Simulation summary

amorphous Al55Hf24Si21 oxynitride with 28% N
functional: r2SCAN+rVV10
remark: a learned potential made the glass
harmonic heat capacity (100 K): 0.156 J/(g K)
harmonic heat capacity (150 K): 0.256 J/(g K)
harmonic heat capacity (200 K): 0.343 J/(g K)
harmonic heat capacity (250 K): 0.415 J/(g K)
harmonic heat capacity (300 K): 0.472 J/(g K)
harmonic heat capacity (400 K): 0.552 J/(g K)

amorphous AlSiON (18.6 at.% Al, 18.6 at.% Si, 57.7 at.% O and 5 at.% N)
functional: r2SCAN+rVV10
remark: a learned potential made the glass
harmonic heat capacity (500 K): 0.990 J/(g K)
harmonic heat capacity (600 K): 1.05 J/(g K)

amorphous Sb-Se-Ge (36 at.% Se and 24 at.% Ge, balance Sb)
functional: r2SCAN+rVV10
remark: a learned potential made the glass
harmonic heat capacity (500 K): 0.260 J/(g K)
harmonic heat capacity (600 K): 0.261 J/(g K)

amorphous S-Se-Ge (33 at.% Se and 31 at.% Ge, balance S)
functional: r2SCAN+rVV10
remark: a learned potential made the glass
harmonic heat capacity (500 K): 0.400 J/(g K)
harmonic heat capacity (600 K): 0.404 J/(g K)

amorphous Zr61Ti39 oxide
functional: r2SCAN+rVV10
remark: a learned potential made the glass
harmonic heat capacity (100 K): 0.191 J/(g K)
harmonic heat capacity (150 K): 0.309 J/(g K)
harmonic heat capacity (200 K): 0.403 J/(g K)
harmonic heat capacity (250 K): 0.473 J/(g K)
harmonic heat capacity (300 K): 0.524 J/(g K)
harmonic heat capacity (400 K): 0.588 J/(g K)

amorphous SiAlON (25.3 at.% Si, 15.5 at.% Al, 29.6 at.% O and 29.6 at.% N)
functional: r2SCAN+rVV10
remark: a learned potential made the glass
harmonic heat capacity (500 K): 0.978 J/(g K)
harmonic heat capacity (600 K): 1.04 J/(g K)

amorphous Te-Se-Sb (37 at.% Se and 9 at.% Sb, balance Te)
functional: r2SCAN+rVV10
remark: a learned potential made the glass
harmonic heat capacity (500 K): 0.226 J/(g K)
harmonic heat capacity (600 K): 0.227 J/(g K)

amorphous Si$_7$N$_3$ (density 2.268 g/cm³)
functional: r2SCAN+rVV10
remark: a learned potential made the glass
harmonic heat capacity (100 K): 0.248 J/(g K)
harmonic heat capacity (150 K): 0.416 J/(g K)
harmonic heat capacity (200 K): 0.549 J/(g K)
harmonic heat capacity (250 K): 0.651 J/(g K)
harmonic heat capacity (300 K): 0.729 J/(g K)
harmonic heat capacity (400 K): 0.833 J/(g K)

amorphous Te-As-S-Se (27 at.% As, 27 at.% S and 17 at.% Se, balance Te)
functional: r2SCAN+rVV10
remark: a learned potential made the glass
harmonic heat capacity (500 K): 0.307 J/(g K)
harmonic heat capacity (600 K): 0.309 J/(g K)

amorphous Fe$_3$B
functional: DFT-r2SCAN
remark: a learned potential made the glass
harmonic heat capacity (500 K): 0.521 J/(g K)
harmonic heat capacity (600 K): 0.531 J/(g K)

amorphous As50Ga17Te33
functional: r2SCAN+rVV10
remark: a learned potential made the glass
harmonic heat capacity (100 K): 0.197 J/(g K)
harmonic heat capacity (150 K): 0.232 J/(g K)
harmonic heat capacity (200 K): 0.248 J/(g K)
harmonic heat capacity (250 K): 0.256 J/(g K)
harmonic heat capacity (300 K): 0.261 J/(g K)
harmonic heat capacity (400 K): 0.266 J/(g K)

amorphous Te-Sb-Ge-Sn (27 at.% Sb, 22 at.% Ge and 15 at.% Sn, balance Te)
functional: r2SCAN+rVV10
remark: a learned potential made the glass
harmonic heat capacity (500 K): 0.219 J/(g K)
harmonic heat capacity (600 K): 0.220 J/(g K)

amorphous Si-H-O (19 at.% H and 10 at.% O, balance Si, density 2.207 g/cm³)
functional: r2SCAN+rVV10
remark: a learned potential made the glass
harmonic heat capacity (100 K): 0.306 J/(g K)
harmonic heat capacity (150 K): 0.478 J/(g K)
harmonic heat capacity (200 K): 0.615 J/(g K)
harmonic heat capacity (250 K): 0.717 J/(g K)
harmonic heat capacity (300 K): 0.793 J/(g K)
harmonic heat capacity (400 K): 0.892 J/(g K)

amorphous hafnium strontium aluminum barium oxide (Hf$_{0.48}$Sr$_{0.22}$Al$_{0.2}$Ba$_{0.1}$O$_{1.58}$)
functional: r2SCAN+rVV10
remark: a learned potential made the glass
harmonic heat capacity (500 K): 0.386 J/(g K)
harmonic heat capacity (600 K): 0.399 J/(g K)

amorphous Te-Ge-Ga (25 at.% Ge and 8 at.% Ga, balance Te)
functional: r2SCAN+rVV10
remark: a learned potential made the glass
harmonic heat capacity (100 K): 0.180 J/(g K)
harmonic heat capacity (150 K): 0.203 J/(g K)
harmonic heat capacity (200 K): 0.213 J/(g K)
harmonic heat capacity (250 K): 0.218 J/(g K)
harmonic heat capacity (300 K): 0.221 J/(g K)
harmonic heat capacity (400 K): 0.224 J/(g K)

amorphous Ni-Ta-Zr-P (24 at.% Ta, 14 at.% Zr and 11 at.% P, balance Ni)
functional: DFT-r2SCAN
remark: a learned potential made the glass
harmonic heat capacity (100 K): 0.168 J/(g K)
harmonic heat capacity (150 K): 0.215 J/(g K)
harmonic heat capacity (200 K): 0.238 J/(g K)
harmonic heat capacity (250 K): 0.251 J/(g K)
harmonic heat capacity (300 K): 0.259 J/(g K)
harmonic heat capacity (400 K): 0.267 J/(g K)

amorphous Zr52Y48 oxide
functional: r2SCAN+rVV10
remark: a learned potential made the glass
harmonic heat capacity (100 K): 0.185 J/(g K)
harmonic heat capacity (150 K): 0.287 J/(g K)
harmonic heat capacity (200 K): 0.363 J/(g K)
harmonic heat capacity (250 K): 0.417 J/(g K)
harmonic heat capacity (300 K): 0.455 J/(g K)
harmonic heat capacity (400 K): 0.502 J/(g K)

amorphous Zn53In22Ga16Sn9 oxide
functional: r2SCAN+rVV10
remark: a learned potential made the glass
harmonic heat capacity (500 K): 0.505 J/(g K)
harmonic heat capacity (600 K): 0.520 J/(g K)

amorphous Sn34Ga33In33 oxide
functional: r2SCAN+rVV10
remark: a learned potential made the glass
harmonic heat capacity (100 K): 0.169 J/(g K)
harmonic heat capacity (150 K): 0.250 J/(g K)
harmonic heat capacity (200 K): 0.313 J/(g K)
harmonic heat capacity (250 K): 0.361 J/(g K)
harmonic heat capacity (300 K): 0.396 J/(g K)
harmonic heat capacity (400 K): 0.440 J/(g K)

amorphous Si77K14Mg9 oxide
functional: r2SCAN+rVV10
remark: a learned potential made the glass; the cells have voids
harmonic heat capacity (100 K): 0.292 J/(g K)
harmonic heat capacity (150 K): 0.439 J/(g K)
harmonic heat capacity (200 K): 0.559 J/(g K)
harmonic heat capacity (250 K): 0.659 J/(g K)
harmonic heat capacity (300 K): 0.743 J/(g K)
harmonic heat capacity (400 K): 0.869 J/(g K)

amorphous indium germanium tin tungsten oxide (In$_{0.55}$Ge$_{0.21}$Sn$_{0.14}$W$_{0.1}$O$_{1.825}$)
functional: r2SCAN+rVV10
remark: a learned potential made the glass
harmonic heat capacity (500 K): 0.440 J/(g K)
harmonic heat capacity (600 K): 0.455 J/(g K)

amorphous Se-Ge-As (14 at.% Ge and 8 at.% As, balance Se)
functional: r2SCAN+rVV10
remark: a learned potential made the glass
harmonic heat capacity (100 K): 0.221 J/(g K)
harmonic heat capacity (150 K): 0.264 J/(g K)
harmonic heat capacity (200 K): 0.285 J/(g K)
harmonic heat capacity (250 K): 0.297 J/(g K)
harmonic heat capacity (300 K): 0.304 J/(g K)
harmonic heat capacity (400 K): 0.311 J/(g K)

amorphous silicon aluminum calcium oxide (Si$_{0.51}$Al$_{0.27}$Ca$_{0.22}$O$_{1.645}$)
functional: r2SCAN+rVV10
remark: a learned potential made the glass
harmonic heat capacity (100 K): 0.273 J/(g K)
harmonic heat capacity (150 K): 0.429 J/(g K)
harmonic heat capacity (200 K): 0.556 J/(g K)
harmonic heat capacity (250 K): 0.660 J/(g K)
harmonic heat capacity (300 K): 0.744 J/(g K)
harmonic heat capacity (400 K): 0.868 J/(g K)

amorphous Si78B13Ca9 oxynitride with 71% N
functional: r2SCAN+rVV10
remark: a learned potential made the glass
harmonic heat capacity (100 K): 0.201 J/(g K)
harmonic heat capacity (150 K): 0.352 J/(g K)
harmonic heat capacity (200 K): 0.489 J/(g K)
harmonic heat capacity (250 K): 0.609 J/(g K)
harmonic heat capacity (300 K): 0.711 J/(g K)
harmonic heat capacity (400 K): 0.866 J/(g K)